crystal & space group & system & method & remark & result \\
\hline
wurtzite GaN & P63mc & Sn on Ga's site next to a vacancy of N, charge 0, atom: Sn with 3 N at 2.11 to 2.17 Å, part of the defect & HSE06 ΔSCF on r²SCAN geometries & such values missed their lab check, which had only other elements & Sn 3d BE shift referenced to the tin-on-gallium defect with charge +1 -1.27 eV \\
BN* → B* + N* on Si-terminated NbSi$_{2}$(10$\bar{1}$2) & - & - & harmonic transition-state theory on optB88-vdW//rev-vdW-DF2 & the same calculation in rev-vdW-DF2 missed its lab check on barriers; the surface itself rearranges & lg(k$_{fwd}$/s⁻¹) at 200 °C 3.8; lg(k$_{fwd}$/s⁻¹) at 300 °C 5.4; lg(k$_{fwd}$/s⁻¹) at 400 °C 6.6; common logarithm of the rate constant of the back reaction in s⁻¹ per site, at 300 °C and unit coverages 4.0 \\
hexagonal La$_{2}$O$_{3}$ & - & cobalt dopant on a lanthanum site (Co$_{La}$), energetically preferred configuration in each charge state & r2SCAN & not checked against measurements & (0/-) level relative to the valence band maximum 1.77 eV; pressure coefficient of the (0/-1) transition level relative to the valence band maximum 2 meV/GPa; d[E$_{C}$ − ε(0/-1)]/dP 0 meV/GPa \\
a-C:H (36 at.% H, C$_{96}$H$_{54}$) & - & one Xe atom, bottleneck of a single cell, C17 ring, center 1.47 Å from nearest unperturbed host atom, min. contact Xe–H 2.27 Å & r²SCAN on r²SCAN+rVV10 geometries & not checked against measurements; the glass is a bond-switching model & percolation barrier for permeation through the glass, measured from the free gas 4.98 eV; diffusion barrier (highest point on the lowest-barrier path through the glass, relative to the lowest-energy site) 4.02 eV \\
the gas-phase dissociation AlMe(NMe2)⁺ → AlMe⁺ + NMe2 & - & - & ωB97M-V//ωB97X-D3(BJ) & not checked against measurements & energy of dissociation at 0 K 3.84 eV \\
bare Mo(110) substrate & - & ordered monolayer of the amine C4H11N (R-NH2 → RNH2*, R = butyl), grafting density 4.77 molecules/nm², 1 per simulation cell & rev-vdW-DF2 & this kind of calculation missed its lab check & z$_{max}$(molecules) − z$_{max}$(uncoated surface), excluding H atoms 6.7 Å \\
polar orthorhombic (Pca21) Hf0.5Zr0.5O2 with Ga on 6.25% of the cation sites and compensating vacancies on 1.56% of the O sites & - & (001) film at -1% biaxial strain, one quasi-random Hf15Zr15Ga2O63 cell, uniform polarization reversal with oxygen crossing the cation planes, through Pbcm & r²SCAN+rVV10 & - & mean anion–cation relative displacement 0.736 Å; effective anion charge averaged over the switching path -1.99 e \\
Zr interstitial inside the layer of free-standing monolayer 1T-ZrSe$_{2}$ & - & - & r²SCAN+rVV10 & depends on the cell's size; the same atoms are lower as another defect; not checked against measurements & binding energy of the free neutral atom to the sheet (positive if bound) 5.02 eV \\
the gas-phase reaction AlH(N(CH3)2)2 → AlH2(N(CH3)2) + CH3NCH2 & - & - & PBE0-D3(BJ) & - & imaginary frequency of the transition state (magnitude) 547 cm-1; d$_{TS}$(C-H), breaking bond 1.75 Å; d$_{TS}$(Al-N), breaking bond 2.008 Å; d(Al–H) at the transition state for the incipient bond 1.708 Å \\
the third transition state in the aqueous cleavage of the Si-O bond of Si(OH)F2-OSiH3 (a cluster model of SiO2) by HF2⁻ & - & 2 further explicit waters, etchant at 1 mol/L, associative path; at this point: 3 H transfers & ωB97M-V/SMD//B3LYP-D4 & - & Wiberg bond index of the Si–O bond to the leaving group 0.49; IAO partial charge of the central Si 1.95 e; leaving O atom charge (IAO) -0.99 e \\
fluorinated m-ZrO$_{2}$($\bar{1}$11) with 18.0 F/nm² & - & etch step *ZrF5 + *O + HF(g) + H2O(g) → *ZrF5-F + *O-H + H2O(g) (HF splitting its H-F bond over ZrF5 and O, with H2O as the proton's relay), periodic surface cell, 1.33 nm² in area & r²SCAN+rVV10 & other bonds change too; the saddle covers only a later part of the step; the saddle may be that of another motion; the surface is metastable, as it has a lower form & zero-point energy correction to the activation barrier, measured from the initial state of the path -0.05 eV; difference in zero-point vibrational energy between the transition state and the separated reactants 0.19 eV \\
short-circuited Ru(0001)/Pca2_1-Hf$_{0.5}$Zr$_{0.5}$O$_{2}$(111)/Ru(0001) heterostructure & - & 6 cation planes thick, ordered alloy, hcp Ru strained to fit the film, abrupt single-domain model, polarization counted from cubic fluorite, with 1/2 O removed for each outermost cation at its top interface, polarized away from the top interface, at the interface that the polarization points away from & r²SCAN+rVV10 & not checked against measurements & number of contacts per unit area between film Hf and electrode Ru atoms 17.7 per nm²; minimum d(Hf–Ru) across the interface (film Hf, electrode Ru) 2.80 Å; average Hf(film)–Ru(electrode) bond length 3.27 Å \\